With r2SCAN+U+rVV10, we obtain for Mn(AsF6)2 (P-1) an elastic constant C24 of -0.1 GPa, an elastic constant C25 of 1.4 GPa, an elastic constant C26 of 1.9 GPa, an elastic constant C34 of 1.1 GPa, an elastic constant C35 of -3.4 GPa and an elastic constant C36 of 3.3 GPa.